Crystal & System & Theory & Remark & Result \\
\hline
non-crystalline InGaZnO4 & Zn atom (bonded to 4 O at 1.85 to 2.11 Å), quenched structure 4, no defects & LAK on r2SCAN geometries & such values missed their lab check; a learned potential made the glass & quadrupole coupling C_Q of ⁶⁷Zn -31.4 MHz \\
amorphous indium gallium zinc oxide with an atomic ratio of In:Ga:Zn = 1:3:6 & Zn atom (bonded to 4 O; 3.45 Å from the defect) at interstitial H (charge -1; as H on metal; nearest metals Ga at 1.6 Å, Zn at 2.0 Å, Zn at 2.1 Å, Zn at 3.2 Å and Zn at 3.3 Å) & LAK on r2SCAN geometries & such values missed their lab check; a learned potential made the glass; usually not the lowest form at this charge & quadrupole coupling C_Q of ⁶⁷Zn -13.4 MHz \\
indium zinc oxide (amorphous, 5 In per 1 Zn) & Zn atom (bonded to 5 O at 1.93 to 2.41 Å), quenched structure 1, no defects & r2SCAN with semicore states & such values missed their lab check; a learned potential made the glass & quadrupole coupling C_Q of ⁶⁷Zn 32.2 MHz \\
amorphous indium gallium zinc oxide with an atomic ratio of In:Ga:Zn = 4:2:3 & Zn atom (bonded to 4 O at 1.89 to 2.06 Å), quenched structure 1, no defects & HSE06 on r2SCAN geometries & such values missed their lab check; a learned potential made the glass & quadrupole coupling C_Q of ⁶⁷Zn 24.8 MHz \\
amorphous Ga-Zn oxide (Ga:Zn = 1:5) & Zn atom (bonded to 4 O at 1.96 to 2.10 Å), defect-free, quenched sample 1 & DFT (r2SCAN) & such values missed their lab check; a learned potential made the glass & quadrupole coupling C_Q of ⁶⁷Zn 26.4 MHz; field-gradient asymmetry η 0.11 \\
amorphous In-Zn oxide (In:Zn = 1:2) & Zn atom (bonded to 4 O at 1.90 to 2.08 Å), defect-free, quenched sample 2 & LAK on r2SCAN geometries & such values missed their lab check; a learned potential made the glass & quadrupole coupling C_Q of ⁶⁷Zn 23.9 MHz \\
amorphous indium gallium zinc oxide with an atomic ratio of In:Ga:Zn = 2:1:3 & Zn atom (bonded to 4 O; 3.43 Å from the defect) at an O vacancy (charge 0; the missing O was bonded to 2 In, 1 Ga and 1 Zn; nearest metals Ga at 1.7 Å, In at 2.1 Å, In at 2.4 Å, Zn at 2.7 Å and Zn at 2.9 Å) & LAK on r2SCAN geometries & such values missed their lab check; a learned potential made the glass; it may ionize in a larger cell & quadrupole coupling C_Q of ⁶⁷Zn 21.5 MHz \\
amorphous indium gallium zinc oxide with an atomic ratio of In:Ga:Zn = 1:1:2 & Zn atom (bonded to 4 O at 1.86 to 2.06 Å), quenched structure 6, no defects & HSE06 on r2SCAN geometries & such values missed their lab check; a learned potential made the glass & quadrupole coupling C_Q of ⁶⁷Zn -28.0 MHz \\
amorphous indium gallium zinc oxide with an atomic ratio of In:Ga:Zn = 2:1:1 & Zn atom (bonded to 5 O; 3.24 Å from the defect) at an O vacancy (charge +2; the missing O was bonded to 2 In and 2 Ga; nearest metals In at 2.2 Å, In at 2.5 Å, Ga at 2.5 Å, Ga at 2.6 Å and In at 3.0 Å) & LAK on r2SCAN geometries & such values missed their lab check; a learned potential made the glass; includes a lasting rearrangement of the glass & quadrupole coupling C_Q of ⁶⁷Zn 19.9 MHz \\
amorphous indium gallium zinc oxide with an atomic ratio of In:Ga:Zn = 5:1:3 & Zn atom (bonded to 5 O; 2.58 Å from the defect) at interstitial H (charge -1; as H on metal; nearest metals Zn at 1.7 Å, In at 1.8 Å, Zn at 2.6 Å, Zn at 3.1 Å and Ga at 3.2 Å) & DFT (r2SCAN) & such values missed their lab check; a learned potential made the glass; usually not the lowest form at this charge & quadrupole coupling C_Q of ⁶⁷Zn 19.2 MHz; field-gradient asymmetry η 0.21 \\
amorphous Ga-Zn oxide (Ga:Zn = 1:2) & Zn atom (bonded to 4 O; 3.45 Å from the defect) at an O vacancy holding one H (charge +1; as H on metal; the missing O was bonded to 2 Ga and 1 Zn; nearest metals Ga at 1.8 Å, Zn at 1.9 Å, Zn at 2.5 Å, Ga at 3.2 Å and Zn at 3.6 Å) & HSE06 on r2SCAN geometries & such values missed their lab check; a learned potential made the glass; includes a lasting rearrangement of the glass & quadrupole coupling C_Q of ⁶⁷Zn -18.3 MHz \\
amorphous indium gallium zinc oxide with an atomic ratio of In:Ga:Zn = 3:1:1 & Zn atom (bonded to 4 O; 2.50 Å from the defect) at interstitial H (charge -1; as H on metal; nearest metals Zn at 1.7 Å, In at 1.9 Å, Zn at 2.5 Å, Ga at 3.0 Å and In at 3.1 Å) & LAK on r2SCAN geometries & such values missed their lab check; a learned potential made the glass; usually not the lowest form at this charge & quadrupole coupling C_Q of ⁶⁷Zn -18.2 MHz \\
amorphous indium gallium zinc oxide with an atomic ratio of In:Ga:Zn = 3:1:2 & Zn atom (bonded to 3 O; to 4 O without the defect; 2.43 Å from the defect) at an O vacancy holding one H (charge -1; as H on metal; the missing O was bonded to 1 In, 1 Ga and 2 Zn; nearest metals Zn at 1.9 Å, Ga at 1.9 Å, Zn at 2.4 Å, In at 3.2 Å and Ga at 3.4 Å) & HSE06 on r2SCAN geometries & such values missed their lab check; a learned potential made the glass; it may ionize in a larger cell; metals trap two of the electrons, and in HSE06 such forms are almost never as stable as charge +1 & quadrupole coupling C_Q of ⁶⁷Zn 50.6 MHz \\
amorphous indium gallium zinc oxide with an atomic ratio of In:Ga:Zn = 2:2:1 & Zn atom (bonded to 4 O; 3.82 Å from the defect) at interstitial H (charge -1; as H on metal; nearest metals Zn at 1.9 Å, In at 1.9 Å, In at 2.1 Å, In at 3.2 Å and In at 3.3 Å) & HSE06 on r2SCAN geometries & such values missed their lab check; a learned potential made the glass; usually not the lowest form at this charge & quadrupole coupling C_Q of ⁶⁷Zn -6.4 MHz \\
amorphous In-Ga-Zn oxide (In:Ga:Zn = 1:3:2) & Zn atom (bonded to 4 O; 3.23 Å from the defect) at an O vacancy holding one H (charge -1; as H on metal; the missing O was bonded to 2 In and 1 Ga; nearest metals Ga at 1.8 Å, In at 1.8 Å, In at 2.0 Å, Ga at 3.2 Å and Ga at 3.2 Å) & DFT (r2SCAN) & such values missed their lab check; a learned potential made the glass; it may ionize in a larger cell; metals trap two of the electrons, and in HSE06 such forms are almost never as stable as charge +1 & quadrupole coupling C_Q of ⁶⁷Zn 23.7 MHz; field-gradient asymmetry η 0.69 \\